Simulation summary

We ran r2SCAN+rVV10 on monoclinic Ir2SeSF2 in Pm and found that its mixing energy relative to IrSF and IrSeF in the R3m structure is 0.165 meV atom⁻¹.